We ran DFT (r2SCAN) on EuFCl [P4/nmm] (+2% uniaxial strain along [001]) and found that its magnetization M is 2.33 μ_B/atom.